DFT results

Compound; Space group; Functional; Atomic volume [Å³ per atom]
trigonal ordered In0.5Ga0.5Sb; P3m1, #156; LDA; 30.8